Simulation summary

With r²SCAN shifted to the HSE06 gap, we obtain for 87R-SiC a static refractive index n(0) of 2.50, an optical dielectric constant of 6.24, an optical constant n at 589 nm of 2.57, a Δn (long-wavelength limit) of 0.034, a birefringence at a wavelength of 589 nm of 0.042 and an Abbe's number of 31. In the lab, SiC (4H, P63mc) shows a refractive index of 2.7 (298 K). In the lab, SiC (hexagonal (synthetic moissanite), P63mc) shows a size of the birefringence of 0.043 (single crystal, at 589 nm). In the lab, SiC (phase not stated) shows an electronic permittivity of 6.7 (approximate). Calculations on Y₂Pd₃Sn₅ (Cmc2₁) with r2SCAN yield a N(EF) including spin-orbit coupling of 0.41 per eV per atom. With r2SCAN, we obtain for Hf₂TiN (Immm) a N(EF) including spin-orbit coupling of 0.45 per eV per atom and a cohesion energy calculated with SO coupling of 6.39 eV per atom. Calculations on NiRhAu2 (P4mm) with r2SCAN yield a Ni 3d orbital occupancy per atom of 8.7, a mean energy of the filled nickel 3d states measured from the Fermi level of -2.02 eV, a Rh 4d orbital occupancy per atom of 8.3, a mean energy of the filled rhodium 4d states measured from the Fermi level of -2.56 eV, an Au 5d orbital occupancy per atom of 9.7 and a mean energy of the filled gold 5d states measured from the Fermi level of -4.46 eV. Calculations on Mg₂SnS₄ (Pnma) with r2SCAN yield a second-order elastic constant C44 of 24.8 GPa, a second-order elastic constant C55 of 24.9 GPa and a second-order elastic constant C66 of 25.7 GPa. Calculations on CsMn(PO₄)₂ (C2/m) with r²SCAN+U yield a computed min. direct gap of 0.37 eV. With r2SCAN, we obtain for CuZn₂ (Cmcm) a free-carrier plasma frequency of 8.98 eV, an rms band velocity at the Fermi level of 13.1 ×10⁵ m/s, a resistivity–mean free path product (ρλ) of 8.12 ×10⁻¹⁶ Ω m², a smallest intraband plasma frequency of 8.75 eV, a maximum plasma energy ħω_p of 9.14 eV and an electrical resistivity times electron mean free path (ρ·λ) for transport along the best axis of 7.79 ×10⁻¹⁶ Ω m². Calculations on Ba₂Pd₄ZnAs₃ (P-4m2) with r2SCAN yield a free-carrier plasma frequency of 3.72 eV, an rms band velocity at the Fermi level of 4.55 ×10⁵ m/s, a resistivity–mean free path product (ρλ) of 17.9 ×10⁻¹⁶ Ω m², a smallest intraband plasma frequency of 1.99 eV, a maximum plasma energy ħω_p of 4.33 eV and an electrical resistivity times electron mean free path (ρ·λ) for transport along the best axis of 13.4 ×10⁻¹⁶ Ω m². Calculations on Ba3Ag2In4 (C2/m) with r2SCAN yield a 400–700 nm absorption cross section per volume of a sphere in water in the small-particle limit of 22 μm²/μm³ and a 700–1350 nm absorption cross section per volume of a sphere in water in the small-particle limit of 6.5 μm²/μm³. With r²SCAN+U, we obtain for MoP₃O₉ (Cc) a ⟨V_Bader⟩(Mo) of 12.7 Å3, a ⟨V_Bader⟩(P) of 2.8 Å3 and a ⟨V_Bader⟩(O) of 16.3 Å3. With r2SCAN, we obtain for La₂Rh₃PtGe₄ (P-4m2) an electric field gradient Vzz at La of 3.76 ×10²¹ V/m², an asymmetry parameter η of the La EFG tensor of 0.05, an absolute value of eQV_zz/h at the lanthanum nucleus of 18.7 MHz and a position of the highest-frequency peak in the lanthanum NQR spectrum of 4.02 MHz. Calculations on Rb₅AtCl₄ (C2/m) with r²SCAN shifted to the HSE06 gap+SOC yield a direct-transition absorption onset at α = 1 × 10⁴ cm⁻¹ of 4.09 eV, a computed absorption onset energy minus bandgap of 0.28 eV, a direct-transition absorption onset at α = 10 × 10⁴ cm⁻¹ of 5.47 eV, a linear absorption coefficient (direct transitions, 589 nm) of 0.00 per μm and a maximum theoretical PV efficiency for a 0.5-micrometer-thick absorber (direct absorption only) of 0.1 %. Calculations on InAlTeO6 (P-31c) with r2SCAN yield an Al–O nearest-neighbor distance of 1.90 angstrom, a Te–O nearest-neighbor distance of 1.92 angstrom and an In–O nearest-neighbor distance of 2.20 angstrom. With r2SCAN, we obtain for Ti₄InC₂As (P-6m2) a computed band gap Eg of 0.00 eV. Calculations on Sc₂HfN₂ (R-3m) with HSE06 yield a max. abs. magnetic moment per Sc atom (within atomic spheres) of 0.14 Bohr magnetons. With r²SCAN+U, we obtain for Na2PbNiO4 (P2/m) an E(VB) − E(VB−1) in the spin channel of the valence-band maximum of 0.25 eV. Calculations on LaAuSi (Immm) with r2SCAN yield a ⟨V_Bader⟩(La) of 22.0 Å3, a ⟨V_Bader⟩(Au) of 26.6 Å3 and a ⟨V_Bader⟩(Si) of 21.4 Å3. Calculations on Na6TeO6 (R-3) with r2SCAN yield a formation energy of -1.65 eV per atom. With r²SCAN+U, we obtain for Mn(VO)₂(PO₄)₂·4H₂O (I4/m) a Curie–Weiss temperature of 71 K. With r²SCAN+U, we obtain for V₂O₂F₃ (P-1) a μ_0M_s of 0.46 T. With HSE06, we obtain for CsMo₃O₈ (P-3m1) a computed min. direct gap of 2.40 eV. Calculations on Ca2Ga3Al (Cm) with r2SCAN yield a second-order elastic constant C44 of 43.9 GPa, a second-order elastic constant C55 of 30.1 GPa, a second-order elastic constant C66 of 45.0 GPa, a second-order elastic constant C15 of 2.0 GPa, a second-order elastic constant C25 of 10.2 GPa and a second-order elastic constant C35 of -4.0 GPa. With r²SCAN+U, we obtain for LiTlNpCl₆ (P-31c) an electric field gradient Vzz at Cl of 4.68 ×10²¹ V/m², an asymmetry parameter η of the Cl EFG tensor of 0.78, an absolute value of eQV_zz/h at the chlorine nucleus of 9.24 MHz and a position of the highest-frequency peak in the chlorine NQR spectrum of 5.07 MHz. With r2SCAN, we obtain for CaZnTi₂O₆ (C2/c) a second-order elastic constant C46 of 7.6 GPa.